Calculated properties

1. reduced-density amorphous InGaZnO<sub>4</sub> (ρ = 5.53 g cm⁻³), O atom (bonded to 1 In and 3 Ga; 3.56 Å from the defect) at interstitial H (charge -1; as a hydroxyl; nearest metals Zn at 2.4 Å, In at 2.5 Å, In at 2.5 Å, In at 2.6 Å and Ga at 2.9 Å): r2SCAN meta-GGA (remark: such values missed their lab check; a learned potential made the glass; it may ionize in a larger cell; metals trap two of the electrons, and in HSE06 such forms are almost never as stable as charge +1) C_Q(¹⁷O) 3.85 MHz, EFG tensor asymmetry 0.45